Calculated properties

HfB₂ contact to diamond (110) by r²SCAN with HSE06 band edges (remark: this method failed its lab check) → n-type Schottky barrier height 4.14 eV, p-type Schottky barrier height 1.16 eV
ScPt3 on InAlAs2(001) by r²SCAN with HSE06 band edges (remark: this method failed its lab check) → n-type Schottky barrier height 0.67 eV, p-type Schottky barrier height 0.69 eV
Ti₃Ga contact to 4H-SiC (000-1) by r²SCAN with HSE06 band edges (remark: this method failed its lab check) → n-type Schottky barrier height 0.67 eV, p-type Schottky barrier height 2.47 eV
Nb contact to In₂AsP (001) by r²SCAN with HSE06 band edges (remark: this method failed a lab check: a barrier's change between two contacts on one III–V crystal; this method failed a lab check: a barrier's change between two nitrides or other such compounds on Si or Ge) → n-type Schottky barrier height 0.03 eV, p-type Schottky barrier height 0.72 eV
amorphous Ba₀.₇Nb₀.₃O₁.₄₅ deposited on GaN by r²SCAN with hybrid band edges (remark: a learned potential made the glass; this method failed a lab check: barrier for electrons) → conduction band lineup (insulator measured from the semiconductor) 1.634 eV
Rh contact to Ge (110) by r²SCAN with HSE06 band edges → n-type Schottky barrier height 0.70 eV, p-type Schottky barrier height -0.05 eV; vs measured: Rh on Ge: Schottky barrier for electrons = 0.4 eV (300 K, n-type; average where reported values spread)
VRh₃ contact to GaSb (110) by r²SCAN with HSE06 band edges (remark: this method failed its lab check) → n-type Schottky barrier height 0.40 eV, p-type Schottky barrier height 0.14 eV
B in place of Si at the interface of ZrSi2(010) on Si(001), 1.69×10¹⁴ per cm² by DFT-HSE06 (remark: a lone dopant may differ; an idealized interface; the same calculation in r2SCAN failed its lab check) → electron SBH 0.73 eV, SBH for holes 0.42 eV
P4/mmm TaRu(101) on Pnma CaSc2O4(001) by r²SCAN+rVV10 with HSE06 band edges (remark: this method failed a lab check: a barrier's change between two metals on one substrate) → n-type Schottky barrier height 0.51 eV, p-type Schottky barrier height 4.68 eV
cubic HoTl (110)/half-Heusler ZrCoBi (110) Schottky contact by r²SCAN+rVV10 with HSE06 band edges (remark: this method failed a lab check: a barrier's change between two metals on one substrate; 4f levels left out) → n-type Schottky barrier height 0.56 eV, p-type Schottky barrier height 0.74 eV
ErSi contact to Si (111), with segregated B by r²SCAN with HSE06 band edges (remark: this method failed its lab check; 4f levels left out) → n-type Schottky barrier height 0.49 eV, p-type Schottky barrier height 0.63 eV
CoSn₂ contact to β-Ga₂O₃ (001) by r²SCAN with HSE06 band edges (remark: this method failed its lab check) → n-type Schottky barrier height 0.53 eV, p-type Schottky barrier height 3.65 eV
CsCl-type ThTe (100)/rhombohedral KNdS₂ (10-14) Schottky contact by r²SCAN+rVV10 with HSE06 band edges (remark: this method failed a lab check: a barrier's change between two metals on one substrate; 4f levels left out) → n-type Schottky barrier height 0.23 eV, p-type Schottky barrier height 2.84 eV
cubic Fe (110)/wurtzite-derived Mg₂PN₃ (100) Schottky contact by r²SCAN+rVV10 with HSE06 band edges (remark: this method failed a lab check: a barrier's change between two metals on one substrate) → n-type Schottky barrier height 3.04 eV, p-type Schottky barrier height 2.11 eV
TiSi₂ contact to CdTe (110) by r²SCAN with HSE06 band edges (remark: this method failed a lab check: a barrier's change between two contacts on one III–V crystal; this method failed a lab check: a barrier's change between two nitrides or other such compounds on Si or Ge) → n-type Schottky barrier height 0.26 eV, p-type Schottky barrier height 0.98 eV
Ru (10-11)/1L PtTe₂ by r²SCAN+rVV10 with HSE06 band edges (remark: this method failed a lab check: a barrier's change between two contacts, against spectra) → n-type Schottky barrier height 1.047 eV, p-type Schottky barrier height -0.396 eV